First-principles data

With r²SCAN+rVV10, we obtain for ordered In₀.₇₅Al₀.₂₅Sb in P-43m, no. 215 a theoretical least direct gap of 0.59 eV.
With DFT (r2SCAN), we obtain for BaSr3O4 in Pm-3m a lattice thermal conductivity along a at 300 K by the Boltzmann equation in r2SCAN of 4.01 W/(m K), a lattice thermal conductivity along b at 300 K by the Boltzmann equation in r2SCAN of 4.01 W/(m K), a lattice thermal conductivity along c at 300 K by the Boltzmann equation in r2SCAN of 4.01 W/(m K), a free path beyond which half of the heat is carried at 300 K by the Boltzmann equation in r2SCAN of 22.6 nm, a mean lattice thermal conductivity with one isotope of each element at 300 K by the Boltzmann equation in r2SCAN of 4.01 W/(m K) and a share of the heat-carrying phonons' scattering that is by four-phonon collisions at 300 K by the Boltzmann equation in r2SCAN of 16.0 %.